Within LDA, K$_{8}$Na$_{4}$P$_{2}$BiSb in Imm2, #44 (remark: doubtful: it includes the strain energy of another functional's geometry) is found to have a ΔH$_{mix}$ relative to K$_{4}$Na$_{2}$PSb (P$\bar{6}$m2) and K$_{4}$Na$_{2}$PBi (P$\bar{6}$m2) of 0.176 meV atom⁻¹.